Calculated properties

gaseous RuClBr3, name: tribromochlororuthenium by binary-encounter-Bethe (BEB) theory on Hartree-Fock orbitals with an ωB97M-V threshold (remark: not checked against measurements; Hartree-Fock's electronic state may differ from DFT's) -> 70 eV total electron ionisation (EI) cross-section 18.6 Å², 100 eV total electron ionisation (EI) cross-section 17.8 Å², 200 eV total electron ionisation (EI) cross-section 13.8 Å², 500 eV total electron ionisation (EI) cross-section 7.96 Å², 1000 eV total electron ionisation (EI) cross-section 4.79 Å²
gaseous SnF(NH2)2, name: diamidofluorotin by binary-encounter-Bethe (BEB) theory on Hartree-Fock orbitals with an ωB97M-V threshold (remark: not checked against measurements) -> 70 eV total electron ionisation (EI) cross-section 9.22 Å², 100 eV total electron ionisation (EI) cross-section 9.15 Å², 200 eV total electron ionisation (EI) cross-section 7.49 Å², 500 eV total electron ionisation (EI) cross-section 4.52 Å², 1000 eV total electron ionisation (EI) cross-section 2.77 Å²
gaseous GeMeI3, name: triiodo(methyl)germane by binary-encounter-Bethe (BEB) theory on Hartree-Fock orbitals with an ωB97M-V threshold (remark: not checked against measurements) -> 70 eV total electron ionisation (EI) cross-section 20.8 Å², 100 eV total electron ionisation (EI) cross-section 19.1 Å², 200 eV total electron ionisation (EI) cross-section 14.0 Å², 500 eV total electron ionisation (EI) cross-section 7.68 Å², 1000 eV total electron ionisation (EI) cross-section 4.53 Å²
gaseous Pd(OH)2, name: dihydroxopalladium by binary-encounter-Bethe (BEB) theory on Hartree-Fock orbitals with an ωB97M-V threshold (remark: not checked against measurements; its ionization threshold is unsure; Hartree-Fock's electronic state may differ from DFT's) -> 70 eV total electron ionisation (EI) cross-section 7.92 Å², 100 eV total electron ionisation (EI) cross-section 8.15 Å², 200 eV total electron ionisation (EI) cross-section 7.10 Å², 500 eV total electron ionisation (EI) cross-section 4.51 Å², 1000 eV total electron ionisation (EI) cross-section 2.83 Å²